Calculated properties

Compound & Symmetry & Case & Functional & Remark & Result \\
\hline
W6MoN7 & Cm & neutral Vac_N (site 5 of 7), periodic cell with 42 atoms & DFT (r2SCAN) & - & density of states within about 0.4 eV of the Fermi energy 0.436 states/eV per atom \\
CoNiSi4 & Pmmn & Mn_Co, sublattice concentration 1/4 & DFT (PBE) & - & density of states within about 0.4 eV of the Fermi energy 0.311 states/eV per atom \\
VN & P6_3/mmc & - & DFT (PBEsol) & - & density of states within about 0.4 eV of the Fermi energy 0.398 states/eV per atom \\
IrO2 & P4_2/mnm & Sn_Ir, sublattice concentration 1/8 & DFT (PBEsol) & - & density of states within about 0.4 eV of the Fermi energy 0.450 states/eV per atom \\
Sr2TiReO6 & Fm-3m & La_Sr, sublattice concentration 1/8 & DFT (PBEsol) & - & density of states within about 0.4 eV of the Fermi energy 0.371 states/eV per atom; spin polarization near the Fermi level 8.80 %; total spin moment per cell 5.325 Bohr magnetons; largest single-site spin moment (m_max) 1.011 Bohr magnetons \\
In3Cu5O4 & P2 & - & DFT (r2SCAN) & doubtful & density of states within about 0.4 eV of the Fermi energy 0.167 states/eV per atom \\
tongbaite (Cr3C2) & - & P_C (7-fold site), x_P = 12.5% & DFT (r2SCAN) & - & density of states within about 0.4 eV of the Fermi energy 0.740 states/eV per atom \\
InGaSe2 & P4/mmm & - & DFT (LDA) & - & density of states within about 0.4 eV of the Fermi energy 0.383 states/eV per atom \\
NbMoS2Se2 & P-6m2 & neutral Nb_Mo, periodic cell with 24 atoms & PBE+D3(BJ) & doubtful & density of states within about 0.4 eV of the Fermi energy 0.550 states/eV per atom \\
Sr2TiRuO6 & P4/mmm & La_Sr, sublattice concentration 1/8 & DFT (r2SCAN) & - & density of states within about 0.4 eV of the Fermi energy 0.337 states/eV per atom \\
ordered SnSi1.5Ge1.5C & Cm & Al_Sn (4-fold site), sublattice concentration 1/6 & DFT (r2SCAN) & - & density of states within about 0.4 eV of the Fermi energy 0.117 states/eV per atom \\
HfZrN & Pmn2_1 & neutral Vac_Hf, periodic cell with 24 atoms & AM05 & - & density of states within about 0.4 eV of the Fermi energy 0.578 states/eV per atom \\
Si5C3Ge2 & Cm & Al substituting for Si (site 2 of 5), 1 in 15 & PW91 & - & density of states within about 0.4 eV of the Fermi energy 0.174 states/eV per atom \\
TiReGe & P31m & neutral Vac_Ge (6-fold site), periodic cell with 27 atoms & rSCAN & - & density of states within about 0.4 eV of the Fermi energy 0.542 states/eV per atom \\
Mo3CrN4 & P-6m2 & O_N (next to 6 Mo), sublattice concentration 1/16 & DFT (r2SCAN) & doubtful & density of states within about 0.4 eV of the Fermi energy 0.547 states/eV per atom \\
Fe3Co & P4/mmm & Mn_Co, x_Mn = 12.5% & DFT (PBEsol) & - & density of states within about 0.4 eV of the Fermi energy 0.833 states/eV per atom; spin polarization near the Fermi level 11.29 %; total spin moment per cell 69.74 Bohr magnetons; largest single-site spin moment (m_max) 2.483 Bohr magnetons \\
Zr2S3Se & P3m1 & neutral S vacancy (site 1 of 3), 24-atom cell & PBE+D3(BJ) & - & density of states within about 0.4 eV of the Fermi energy 0.300 states/eV per atom \\
RbAu4In2 & I4/mcm & - & DFT (PBEsol) & doubtful & density of states within about 0.4 eV of the Fermi energy 0.322 states/eV per atom \\
In2CTe & R3m & Bi_Te, sublattice concentration 1/7 & PBE+D4 & - & density of states within about 0.4 eV of the Fermi energy 0.131 states/eV per atom \\
D023 ZrAl3 & I4/mmm & neutral Zr_Al (site 1 of 3), periodic cell with 40 atoms & DFT (r2SCAN) & - & density of states within about 0.4 eV of the Fermi energy 0.341 states/eV per atom \\
ordered Ba0.25Sr0.75 & Fm-3m & - & revPBE & - & density of states within about 0.4 eV of the Fermi energy 1.130 states/eV per atom; modulus of rigidity (Hill average) 12.00 GPa; polycrystalline Young's modulus (Hill) 29.67 GPa; ΔE_mix vs. Im-3m Ba and Im-3m Sr 3.258 meV atom⁻¹; isotropic Poisson ratio (VRH) 0.236 \\
PtNi3Si4 & P4mm & Co substituting for Ni (site 2 of 3), 16.7% Co & WC & - & density of states within about 0.4 eV of the Fermi energy 0.224 states/eV per atom \\
Au2CuSn3 & P-31m & Ga_Au (site 1 of 3), x_Ga = 8.33% & revPBE+D3(BJ) & - & density of states within about 0.4 eV of the Fermi energy 0.361 states/eV per atom \\
Ta3Mo5 & Im-3m & - & AM05 & - & density of states within about 0.4 eV of the Fermi energy 0.530 states/eV per atom \\